formula	space group	system	method	remark	result
the gas-phase reaction Zn(iPr)Cl → ZnCl + iPr	-	-	a collision-limit estimate on ωB97M-V//PBE0-D3(BJ)	not checked against measurements	upper limit of log10 k∞ (k∞ in s⁻¹) at 200 °C -10.7; upper limit of log10 k∞ (k∞ in s⁻¹) at 300 °C -5.5; upper limit of log10 k∞ (k∞ in s⁻¹) at 400 °C -1.9
reaction IrCl(CO)3* + AlCl3* → Ir(CO)3* + AlCl4* on the Al/Ir-terminated IrAl(110) surface	-	-	optB88-vdW//rev-vdW-DF2	the same calculation in rev-vdW-DF2 missed its lab check; only an estimate, as no saddle converged; further bonds break past the saddle	barrier height from the separately adsorbed reactants 0.31 eV
gas-phase ion-pair dissociation e⁻ + HOBr → OH⁺ + Br⁻ + e⁻	-	-	r2SCAN-D4//ωB97X-D3(BJ)	not checked against measurements	thermochemical threshold at 0 K 11.71 eV
3C-SiC	F-43m, #216	substitutional scandium impurity at the carbon site (Sc_C), charge state +3, off-site Sc (interstitial–vacancy-like), free-carrier scattering neglected, defect concentration 1×10²⁰ cm⁻³	HSE06 (partly with r2SCAN force constants) + T-matrix and Boltzmann transport	the same calculation in r2SCAN missed its lab check on dopants that give free carriers; from a small supercell, whose images affect the defect strongly; rough, as an atom is too loosely held to be harmonic	average phonon-defect relaxation rate 1/τ at 2 THz, mass mismatch only 0.097 ns⁻¹; average phonon-defect relaxation rate 1/τ at 3 THz, mass mismatch only 0.57 ns⁻¹; average phonon-defect relaxation rate 1/τ at 4 THz, mass mismatch only 2.3 ns⁻¹; average phonon-defect relaxation rate 1/τ at 6 THz, mass mismatch only 24 ns⁻¹; average phonon-defect relaxation rate 1/τ at 8 THz, mass mismatch only 87 ns⁻¹; average phonon-defect relaxation rate 1/τ at 12 THz, mass mismatch only 34 ns⁻¹
amorphous Ga2O3	-	O atom (bonded to 4 Ga; to 3 Ga without the defect; 2.31 Å from the defect) at an O vacancy holding one H (charge +1; as H on metal; the missing O was bonded to 3 Ga; nearest metals Ga at 1.8 Å, Ga at 2.0 Å, Ga at 2.3 Å, Ga at 3.1 Å and Ga at 3.2 Å)	r2SCAN	not checked against measurements; a learned potential made the glass; without the cell's charged background, about 0.2 eV higher per unit of positive charge; with the core hole its sign may differ	initial-state O 1s core-level binding energy shift relative to the O average in the defect-free film -0.14 eV; O 1s binding energy shift in the initial-state approximation, relative to the same atom without the defect -0.01 eV
first transition state in SiO2 hydrolysis in liquid water, modeled as Si-O bond breaking in the Si(OH)3-OSi(OH)3 cluster	-	4 further explicit waters, in pure water, associative path; at this point: Si-O forms and 2 H transfers	B3LYP-D4/C-PCM	-	Si–O distance to the leaving group 1.741 Å; magnitude of the imaginary vibrational frequency 495 cm^-1; Si-O distance (forming bond) 1.808 Å; attack angle relative to the bond to the leaving group 176 °
NiAl	Pm-3m	Mo on Al's site, rich limits set by the pure elements or spontaneous vacancies, ignoring other compounds	PBEsol on r2SCAN geometries	not checked against measurements	E_sol(Mo), Ni-rich, μ_Mo = E_bulk(Mo) 0.96 eV; E_sol(Mo), Al-rich, μ_Mo = E_bulk(Mo) 2.08 eV
gaseous Ge(hmds)	-	name: (bis(trimethylsilyl)amido)germanium	ωB97M-V without VV10//ωB97X-D3(BJ)	-	electric dipole moment 0.83 D
the aqueous cleavage of the Si-O bond of Si(OSiH3)2(OCH3)-OSiH3 (a cluster model of SiO2) by HF with H3O⁺	-	3 further explicit waters, etchant at 1 mol/L, its parts already together, associative path	r2SCAN-D4/SMD//B3LYP-D4	this method missed its lab check	maximum Gibbs energy rise from the reactants or any minimum to a later transition state at 25 °C 61.8 kJ/mol; decadic logarithm of the Eyring–Polanyi rate per bond in s⁻¹ at 25 °C with the pre-formed etchant complex at 1 mol dm⁻³ 2.0
CCHCCHC* on Ni(111)	-	-	optB88-vdW//rev-vdW-DF2	the same calculation in rev-vdW-DF2 missed its lab check	formation energy ΔE_f with respect to gaseous CH4 and H2 6.45 eV
AlN(10-10) with one OH on each surface Al atom and one H on each surface N atom	-	surface O atom (bonded to Al, and to Mo of the adsorbate; level with the adsorbate-free surface's top heavy atom) beside the adsorbed product of the step O-H* + MoO2Cl2 → O-MoO2Cl* + HCl, coverage 1.08 × 10¹⁴ cm⁻²	r2SCAN+rVV10	the surface is metastable, as it has a lower form; the product may have lower forms	d_O-Al 1.74 Å; substrate–adsorbate bond distance d(O–Mo) 1.85 Å
gaseous Ta(OEt)3⁻	-	anion of: triethoxotantalum	ωB97M-V//ωB97X-D3(BJ)	the ion is at best metastable	multiplicity of the most stable spin state 2